gaseous GaMe2(iPr-amd), name: (N,N'-diisopropylacetamidinato)dimethylgallium | G0W0@ωB97X-D3(BJ)//ωB97X-D3(BJ) (remark: not checked against measurements) | BE of occupied level 20 (levels counted from the highest, degeneracies grouped): 20.2 eV | BE of occupied level 21 (levels counted from the highest, degeneracies grouped): 21.2 eV | BE of occupied level 22 (levels counted from the highest, degeneracies grouped): 22.3 eV | BE of occupied level 23 (levels counted from the highest, degeneracies grouped): 23.5 eV | BE of occupied level 24 (levels counted from the highest, degeneracies grouped): 23.6 eV | BE of occupied level 25 (levels counted from the highest, degeneracies grouped): 24.3 eV